## Sm2ZrS5 (Pnma)
r2SCAN results
crystal density: 5.43 g/cm^3
E_hull (compound itself excluded from the hull): -37 meV atom⁻¹

## tetragonal C1 N2 Zn1 (I-4m2, #119)
HSE06 results
E_f: -0.1 eV per atom

## CsTi3O6 (Immm)
r2SCAN results
remark: the magnetic order is undecided
magnetic moment: 0.1 μ_B/atom

## Cu3Ta7O19 (P63/m)
r2SCAN+U results
atomic volume: 12 Å³ per atom

## Fe6Ga2B (P-62m), (11-21) surface
r2SCAN results
surface energy per unit area: 2.0 J/m²

## tetragonal tantalum tungsten nitride TaWN(001) (P4/nmm, #129)
r2SCAN+rVV10 results
work function: 2.7 eV

## monoclinic Al1 Li1 Se2 Si1 Te2 (C2, #5)
r2SCAN+rVV10 results
crystal density: 4.06 g/cm^3
E_hull (compound itself excluded from the hull): 51 meV atom⁻¹
cohesive energy: 3.64 eV per atom

## cubic Sr53Sn27 intermetallic (F-43m, #216)
r2SCAN results
atomic volume: 43 Å³ per atom

## orthorhombic lanthanum niobium sulfide LaNb7S16(100) (Pmma, #51)
r2SCAN+rVV10 results
surface energy per unit area: 0.2 J/m²

## orthorhombic C1 La3 Sb1 (Cmmm, #65)
r2SCAN results
E_f: -0.7 eV per atom

## orthorhombic lanthanum tungsten nitride LaWN2 (Pnma, #62)
r2SCAN results
crystal density: 10.55 g/cm^3
E_hull (compound itself excluded from the hull): 214 meV atom⁻¹
cohesive energy: 6.39 eV per atom
N(E_F): 0.09 per eV per atom

## monoclinic B2 Cs2 Ga2 O7 (P2_1/c, #14)
HSE06 results
calculated band-gap energy: 5.7 eV